Calculated properties

## CaAg2In (space group Fm-3m), (110) surface, 4.9 Å film
DFT (r2SCAN) results
surface energy per unit area: 0.66 J m⁻²

## CoNiZnGe(110) surface (space group F-43m), 6.0 Å thick
MACE-MPA-0 (machine-learned potential) results
surface energy per unit area: 1.07 J m⁻²

## HfTaMn₂ (space group P4/mmm)
BEEF-vdW results
calculated energy band gap: 0.00 eV

## ZrCo₄Au (space group F-43m), neutral missing Zr atom (V_{Zr}), supercell size: 24 atoms
DFT-PBEsol results
N(E) within ~0.4 eV of E_F: 1.281 states/eV per atom
spin polarization near E_F: -70.94 %
total magnetization of the cell: 22.56 μB
largest on-site spin moment: 1.565 μB

## CuH₃NCl (space group I2₁3), neutral missing H atom (V_{H}), supercell size: 48 atoms
DFT (r2SCAN) results
total magnetization of the cell: 1 μB
largest on-site spin moment: 0.432 μB

## BaMgH₄ (space group Cmcm)
hybrid DFT (HSE06) results
cell volume per atom: 13.4 A^3/atom

## La₂YFe₉ (space group R-3m), neutral missing La atom (V_{La}), 36-atom supercell, referenced to the pure elements
DFT (r2SCAN) results
energy of formation: 1.92 eV

## rhombohedral SmOF
HISS results
largest on-site spin moment: 4.921 μB

## YAu₅ (space group F-43m)
DFT-PBEsol results
heat of formation: -0.46 eV atom⁻¹

## Ni2SeS3, sheet
HSEsol results
CBM depth below vacuum: 5.08 eV

## TiNb₂V₃N₆ (space group P1), neutral missing N atom (Va_{N}) (site 4 of 6), supercell size: 36 atoms
DFT (r2SCAN) results
N(E) within ~0.4 eV of E_F: 0.557 states/eV per atom

## Hf2Co3Al (space group P63/mmc), (10-10) surface, 8.7 Å film
DFT-PBEsol results
electron work function: 3.95 eV